{"formula": "adsorbate-free Ru (0001) facet", "case": "surface Ru atom (bonded to 9 Ru, and to Cl of the adsorbate; level with the adsorbate-free surface's top heavy atom; one of 2 alike) beside the adsorbed product of the step BCl3 → BCl2* + Cl*, coverage 0.99 per nm²", "xc": "r²SCAN on r²SCAN+rVV10 geometries", "remark": "the product may have lower forms", "ground-state partial charge on Ru from Bader analysis [e]": 0.07, "Bader charge on Ru in the core-hole state, including the charge of the hole [e]": -0.21}